Crystal  Method  Result
CaHBr(001) with a Bi2Ti4O11(100) overlayer  r2SCAN+rVV10  work of interfacial separation 0.131 J m-2; shortest nearest-neighbour distance across the interface 3.43 Å; interface dipole (ID) 0.234 eV
SrO2(001) with a LiCl(100) overlayer  r2SCAN+rVV10  work of interfacial separation 0.703 J m-2; shortest nearest-neighbour distance across the interface 2.13 Å; interface dipole (ID) 0.756 eV
Pnma Ni2Si(100) on Pnma PtSi(011)  r2SCAN+rVV10  work of interfacial separation 3.11 J m-2; shortest nearest-neighbour distance across the interface 2.20 Å; junction contact potential -0.436 eV
RhSi(100) with a Zr(10-10) overlayer, fit 2  r2SCAN+rVV10  work of interfacial separation 3.78 J m-2; shortest nearest-neighbour distance across the interface 2.62 Å; junction contact potential -0.787 eV